Formula & Symmetry & System & Theory & Remark & Result \\
\hline
tetragonal AuAg2In & I4/mmm, No. 139 & Mg dopant on an Ag site, 1 in 18 & PBEsol & doubtful & energy of substitution -0.6 eV \\
monoclinic ordered Hf0.5Ti0.5Ni & P21/m, No. 11 & - & LDA & - & density of states N(E) averaged over approximately EF ± 0.2 eV 0.737 states/eV per atom \\
orthorhombic Rh3Ga & Pmmn, No. 59 & (100) surface plane, 4.4 Å film & r²SCAN+SOC & doubtful & density of states N(E) averaged over approximately EF ± 0.2 eV 0.961 states/eV per atom \\
RaMnTeO6 & P312 & - & r²SCAN+rVV10 & - & maximum spin magnetic moment on a single atom 2.645 μ_B \\
monoclinic Co2PtNi8 & C2/m, No. 12 & (001) surface plane, 5.4 Å film & PBEsol+SOC & - & work function 4.4 eV \\
monoclinic V2Sn3Se10 & C2/m, No. 12 & two-dimensional crystal, 2 layers & HSE06+D3(BJ) & - & maximum spin magnetic moment on a single atom 1.801 μ_B \\
La4ZnAl2 & R-3m & (10-11) surface, 8.9 Å film & r2SCAN & - & work function 2.9 eV \\
GaAl4P2Sb3 & Cm & (010) surface, 4.2 Å film & HSE06 & - & surface energy σ 0.5 J m-2 \\
tetragonal Zr4IrGa & I422, No. 97 & neutral Zr antisite on the Ir site, 24-atom cell, from the pure elements & PBEsol & - & defect formation enthalpy ΔHf 2.5 eV \\
MgHgZn2Te4 & Fmm2 & - & PBEsol & - & calculated band gap 1.0 eV \\
CdInSbSe & R3m & Ga substituting for Cd, 1 in 7 & PET-OMAD-S (machine-learned potential) & - & energy of substitution 0.5 eV \\
Hf3Co2Au3 & P-62m & (10-10) surface, 6.0 Å film & HSE06 & - & work function 3.9 eV \\
NaAgV2O4F4 & P2/c & neutral Cu interstitial, 48-atom cell, from the pure elements & PBEsol & - & defect formation enthalpy ΔHf 1.5 eV \\
L12 VPt3 & - & (311) surface plane, 3.5 Å film & PBEsol & - & density of states N(E) averaged over approximately EF ± 0.2 eV 1.185 states/eV per atom; near-EF spin polarization 35.63 %; maximum spin magnetic moment on a single atom 1.343 μ_B \\
triclinic Mg8Rh2Au & P-1, No. 2 & neutral N interstitial defect, 33-atom cell, from the pure elements & PET-OMat-S (machine-learned potential) & - & defect formation enthalpy ΔHf -0.2 eV \\
tetragonal SrNiGa3 & I4mm, No. 107 & - & HSE06 & doubtful: it includes the strain energy of another functional's geometry & formation energy -0.4 eV per atom \\
Bi2InO4F & C2/m & (010) surface, 5.1 Å film & r2SCAN & - & ionization potential (IP) 5.6 eV \\
orthorhombic CsNa2H3 & Immm, No. 71 & Ca dopant on a Na site, 1 in 18 & PBEsol & - & total spin moment ms of the cell 1 μ_B; maximum spin magnetic moment on a single atom 0.054 μ_B \\
tetragonal MgPd4In3 & I4/mmm, No. 139 & Cd dopant on a Mg site, 1 in 4 & r2SCAN & - & density of states N(E) averaged over approximately EF ± 0.4 eV 0.326 states/eV per atom \\
Ru8GeSi7 & P4/mmm & neutral Ge-on-Si antisite (site 1 of 5), 32-atom cell & optB88-vdW & - & density of states N(E) averaged over approximately EF ± 0.4 eV 0.177 states/eV per atom \\
tetragonal GdCoC & P42/mmc, No. 131 & B dopant on a C site, 1 in 8 & PBEsol & doubtful & density of states N(E) averaged over approximately EF ± 0.4 eV 0.726 states/eV per atom; near-EF spin polarization 26.83 %; total spin moment ms of the cell 52.99 μ_B; maximum spin magnetic moment on a single atom 6.920 μ_B \\
tetragonal RuCuGa2 & P4/mmm, No. 123 & (110) surface plane, 4.4 Å film & TM & - & density of states N(E) averaged over approximately EF ± 0.2 eV 0.612 states/eV per atom \\
MgWRh6 & P4/mmm & Ca substituting for Mg, 1 in 4 & r²SCAN+SOC & - & density of states N(E) averaged over approximately EF ± 0.4 eV 0.811 states/eV per atom \\
trigonal Zr8Ga4CN3 & P-3m1, No. 164 & neutral N monovacancy (site 1 of 2), 48-atom cell, from the pure elements & PBEsol & - & defect formation enthalpy ΔHf 4.8 eV \\
YAgZrS4 & Imma & Cl substituting for S (next to 1 Ag, 2 Y and 1 Zr), 1 in 16 & HSE06 & doubtful: the k-mesh, or the interpolation on it, may be too coarse & calculated widest DOS gap near the Fermi level EF 1.464 eV \\
In5GaAl2N2P6 & Cm & - & r2SCAN & - & mass density 4.503 g/cm3; mean nearest-neighbour distance 2.292 Å; cell parameter a 25.63 Å; lattice parameter b 3.894 Å; unit-cell edge length c 6.765 Å; lattice parameter β (conventional cell) 95.12 ° \\
Ta2Sn3S2Se8 & P3m1 & neutral Se vacancy (site 3 of 8), 45-atom cell, from the pure elements & r²SCAN+D3(BJ) & doubtful: a reported test of magnetic order or of stability may not show what is said of it & defect formation enthalpy ΔHf 2.6 eV \\
Y2Zn3 & Cmcm & - & r²SCAN+SOC & - & density of states N(E) averaged over approximately EF ± 0.4 eV 0.814 states/eV per atom \\
SnSTe & R3m & Hf substituting for Sn (3-fold site), 1 in 8 & r2SCAN & - & energy of substitution -2.8 eV \\
cubic K2ScRuO6 & Fm-3m, No. 225 & Sr dopant on a K site, 1 in 8 & HSE06 & - & density of states N(E) averaged over approximately EF ± 0.4 eV 0.374 states/eV per atom \\
monoclinic Ag3Sn4 & C2/m, No. 12 & (001) surface plane, 11.1 Å film & HSE12s & - & density of states N(E) averaged over approximately EF ± 0.2 eV 0.303 states/eV per atom \\
Rb3NaRu2O8 & P-3m1 & - & r2SCAN & - & maximum spin magnetic moment on a single atom 1.103 μ_B \\